Computed values

tetragonal CsK2FeO4 [I-42m, no. 121]
functional: r2SCAN+U
remark: the magnetic order is undecided
magnetization M: 0.00 μ_B/atom

tetragonal Ni9Bi [P4/mmm, no. 123]
functional: DFT (r2SCAN)
remark: the magnetic order is undecided
magnetization M: 0.60 μ_B/atom

orthorhombic FeRuO4 [Cmmm, no. 65]
functional: r2SCAN+U
magnetization M: 0.36 μ_B/atom

AlSb2Te2Br5 [P-1]
functional: r2SCAN+D4
magnetization M: 0.00 μ_B/atom